Simulation summary

| Compound | Symmetry | Case | Theory | Remark | Surface formation energy [J/m^2] |
|---|---|---|---|---|---|
| Y2In | P63/mmc | (100) surface | DFT (r2SCAN) | - | 0.9 |
| V₅Si₃ (pentavanadium trisilicide) | I4/mcm | (114) facet | DFT (r2SCAN) | - | 2.6 |
| (001)-oriented Ba₂InGaO₅ surface | Imma | - | DFT (r2SCAN) | - | 1.1 |
| Li2CaGeO4 | I-42m | (100) surface | r2SCAN+rVV10 | - | 1.3 |
| (101̄1)-oriented Y₃Pt₅ surface | P6̄2m | - | DFT (r2SCAN) | - | 1.5 |
| (112)-oriented TaW₇ surface | P4/mmm | - | DFT (r2SCAN) | - | 3.5 |
| (110)-oriented LiSi₂N₃ surface | Cmc2₁ | - | DFT (r2SCAN) | - | 1.9 |
| (111)-oriented HfAl₂ surface | Fd3̄m | - | DFT (r2SCAN) | - | 1.6 |
| (011)-oriented Sr₁₅ZnCo₈Nb₈O₄₈ surface | P1 | spin-unpolarized | r2SCAN+U | - | 1.3 |
| (111)-oriented MgCu₂Ga₃ surface | P4mm | - | DFT (r2SCAN) | - | 0.9 |
| (101̄4)-oriented ZnInAsSe surface | R3m | - | DFT (r2SCAN) | - | 0.6 |
| (101̄4)-oriented Ti₂V₄O₉ surface | P3̄c1 | - | r2SCAN+U | - | 1.6 |
| (102)-oriented kesterite CZTS surface | - | - | r2SCAN+rVV10 | may be polar | 0.7 |
| (112)-oriented Ag₄Al₃ surface | Immm | - | DFT (r2SCAN) | - | 0.9 |
| (0001)-oriented Ag₂PtF₆ surface | R3̄ | - | r2SCAN+D4 | - | 0.2 |
| (111)-oriented Hf₃SiO₈ surface | P4̄3m | - | DFT (r2SCAN) | - | 1.5 |
| ZrGa3 | Pm-3m | (111) surface | DFT (r2SCAN) | - | 0.7 |
| (101)-oriented Cd₃Se₂S surface | Cc | - | DFT (r2SCAN) | - | 0.4 |
| (310)-oriented Ba₄InI₃ surface | Pm3̄m | - | r2SCAN+rVV10 | - | 0.5 |
| (111)-oriented MgV₄₇N₂₄ surface | Cm | - | DFT (PBEsol) | - | 3.0 |
| P (phosphorus) | C2/m | (201̄) facet | r2SCAN+rVV10 | perhaps lowered by a distortion | 0.1 |
| (015)-oriented Nb₅InC₂ surface | Immm | - | DFT (r2SCAN) | - | 2.3 |
| (212)-oriented Ni₂PtGa surface | P4/mmm | - | DFT (r2SCAN) | - | 1.9 |
| (011̄5)-oriented LiTaTeO₆ surface | R3 | - | DFT (PBEsol) | - | 1.3 |
| (100)-oriented BiSn₇O₁₆ surface | Immm | - | DFT (r2SCAN) | - | 1.2 |
| (112̄0)-oriented ZrSeS surface | P3m1 | - | r2SCAN+D4 | - | 0.9 |
| Y2SiP | Cmcm | (010) surface | r2SCAN+rVV10 | - | 1.2 |
| (101)-oriented NaGe₃SbTe₅ surface | Cm | - | r2SCAN+rVV10 | - | 0.3 |
| (101̄1)-oriented Cu₄SnP₁₀ surface | R3m | - | DFT (r2SCAN) | may be polar | 0.8 |
| (102)-oriented Sr₂Ti₂O₅ surface | P4/mmm | - | DFT (r2SCAN) | - | 1.1 |
| (021)-oriented K₄P₃ surface | Cmcm | - | DFT (r2SCAN) | - | 0.2 |
| (001)-oriented double perovskite Sr₂LaBiO₆ surface | - | - | r2SCAN+rVV10 | - | 1.1 |